At the PBEsol, Reuss's bound at 300 K, on the crystal relaxed again in that level, gadolinium orthoaluminate perovskite shows a bulk modulus B of 188 GPa. When it is measured, the bulk modulus is 203 GPa.
According to G₀W₀@r2SCAN, rock-salt SnTe (Fm-3m) (on the r2SCAN structure) has a theoretical Eg of 0.28 eV. As measured, SnTe (Fm-3m) has a band gap of 0.18 eV (NaCl type, at L).